{"compound": "bixbyite In2O3", "system": "Ga(In)-O(i) pair, charge +1, spin 1/2, on the In site with 6 O at a mean 2.19 Å, about C1 symmetry, nucleus: In with 6 O at 2.13 to 2.24 Å, 4.7 Å from the atom with the most spin", "method": "HSE06", "remark": "the isotropic part lacks core polarization", "¹¹⁵In isotropic hyperfine constant [MHz]": -8.13, "anisotropic ¹¹⁵In hyperfine interaction constant b (A∥ = a + 2b) [MHz]": 1.08}